Task: estimate the PBEsol result for the neutral point defect Vac_Se (6-fold site) in Ag3Mn3VSe8 (R-3m) (pure-element reservoirs, 30-atom supercell).
Answer: defect formation energy 1.48 eV

Task: estimate the HISS result for an ultrathin sheet of Pd2S3 (Pmmn) (1-layer).
Answer: computed band gap 1.95 eV

Q: What does optB88-vdW give for the point defect Sn_Ge in B20 RuGe (with 25% tin)?
A: The computed gap between filled and empty levels is 0.045 eV.

Q: What does r2SCAN+rVV10 give for the neutral point defect P_B (next to 2 N) in B4N3P (Amm2) (pure-element reservoirs, 64-atom supercell)?
A: The defect formation energy is 6.38 eV.

Q: What does HSE06 give for an ultrathin sheet of GdTe3 (gadolinium tritelluride) (remark: doubtful)?
A: The spin polarisation near the Fermi level is 2.71 %.

Task: estimate the TM result for the (11-20) surface of BaLaNO (R3m) (5.7 Å film).
Answer: electron affinity 1.52 eV

Task: estimate the r²SCAN result for the (110) face of RuCo2GeSi2 (P4mm) (4.1 Å thin film).
Answer: net moment 0.31 μB per atom

Task: estimate the PBEsol result for the neutral point defect Sc_Pd in Sc4PdAu2Ga (R-3m) (pure-element reservoirs, 32-atom supercell).
Answer: defect formation energy 2.40 eV

Task: estimate the PBEsol result for the (10-10) face of SrCa2MgAu4 (R-3m) (4.3 Å thin film).
Answer: work function 2.62 eV

Task: estimate the HISS result for the (10-10) surface of Co2PtTe6 (P-31m) (11.6 Å film).
Answer: density of states within about 0.2 eV of the Fermi level 0.355 states/eV per atom

Q: What does HSE12s give for the point defect Cd_Pd in Sc4PdNi2Cu (R-3m) (substituted fraction x = 1/4)?
A: The density of states within about 0.4 eV of the Fermi level is 0.536 states/eV per atom.

Task: estimate the r²SCAN result for CaRhP (P213).
Answer: volume 19.5 Å³ per atom

Q: What does LDA give for the (001) face of Ba2GeO4 (dibarium germanate) (I4/mmm) (6.5 Å thin film)?
A: The ionization potential is 3.31 eV.

Task: estimate the PBEsol result for the (10-10) surface of MgCN2 (R-3m) (4.7 Å film).
Answer: surface energy 1.48 J/m²

Task: estimate the HSE06 result for Sr2Pb4TeSe5 (C2/m).
Answer: energy of mixing from SrPb2Te3 and SrPb2Se3 in the P-3m1 structure -2.065 meV/atom

Task: estimate the PBEsol+DMFT result for the point defect Mo_P in chalcopyrite-type CuPN2 (with 25% molybdenum).
Answer: largest lasting moment of a d shell in the paramagnet 0.764 μB and largest instantaneous moment of a d shell 1.796 μB

Task: estimate the HSE06 result for the point defect Te_Mg (4-fold site) in majindeite (Mg2Mo3O8) (substituted fraction x = 1/4) (remark: doubtful: it includes the strain energy of another functional's geometry).
Answer: substitution energy 8.83 eV

Task: estimate the LDA result for a neutral P vacancy (site 2 of 2) in In3Ga5P2As6 (P1) (32-atom cell, from the pure elements) (remark: doubtful: it includes the strain energy of another functional's geometry).
Answer: defect formation energy 2.72 eV

Task: estimate the r²SCAN result for a (001)-oriented slab of Nb (columbium) (thickness of about 14 Å, with substitution of the outermost Nb by Mo).
Answer: density of states within about 0.2 eV of the Fermi level 0.783 states/eV per atom

Q: What does HSE06+D3 give for a sheet of InGaSeTe (P3m1) (1 layer)?
A: The cleavage energy is 0.18 J/m².

Task: estimate the PBEsol result for the (111) face of Rb2PoBr6 (Fm-3m) (6.2 Å thin film).
Answer: surface energy 0.05 J/m²

Q: What does r²SCAN give for the (110) face of Y4ScS4 (I4/m) (11.9 Å thin film)?
A: The density of states within about 0.2 eV of the Fermi level is 0.675 states/eV per atom.

Q: What does PBEsol give for the point defect F_O (4-fold site) in Na2SiTeO6 (R3) (substituted fraction x = 1/24)?
A: The net spin moment of the cell is 1 μB and the largest spin moment on one atom is 0.170 μB.

Q: What does r2SCAN+D4 give for the neutral point defect V_Si in a sheet of AlPSiS (48-atom simulation cell) (remark: doubtful)?
A: The electron affinity is 5.59 eV.

Q: What does r²SCAN give for Hf4TaC3N2 (Cm)?
A: The lattice constant a is 10.71 Å, the lattice constant b is 3.225 Å and the lattice constant c is 7.906 Å.

Q: What does r2SCAN+SOC give for the neutral point defect V_Ta (next to 7 Al, 5 Cu and 4 Ta) in Ta3WCu4Al4 (Cm) (36-atom simulation cell)?
A: The density of states within about 0.4 eV of the Fermi level is 0.426 states/eV per atom.

Task: estimate the r2SCAN+D3(BJ)-ATM result for the point defect O_C in Zr3AlC2 MAX phase (P63/mmc) (with 25% oxygen).
Answer: density of states within about 0.4 eV of the Fermi level 0.344 states/eV per atom

Task: estimate the r²SCAN result for the point defect Cd_Al in Ti3Al (trititanium aluminide) (Pm-3n) (substituted fraction x = 1/8).
Answer: density of states within about 0.4 eV of the Fermi level 1.335 states/eV per atom

Task: estimate the LDA result for the (100) face of YNi2B2C (yttrium nickel borocarbide) (I4/mmm) (7.0 Å thin film).
Answer: work function 4.36 eV

Task: estimate the rev-vdW-DF2 result for ScSb3Se4Te2 (Cm).
Answer: mean electron mass 0.21 electron masses

Q: What does r²SCAN give for the point defect Ga_Ge in TiIrGe (P-62c) (substituted fraction x = 1/12) (remark: doubtful: the average over energy may be far from the value at the Fermi level itself, and can even change the other way)?
A: The density of states within about 0.4 eV of the Fermi level is 0.379 states/eV per atom.

Q: What does HSE06 give for the point defect P_O (3-fold site) in monoclinic gadolinium orthoniobate (substituted fraction x = 1/16)?
A: The computed gap between filled and empty levels is 1.407 eV and the largest spin moment on one atom is 6.879 μB.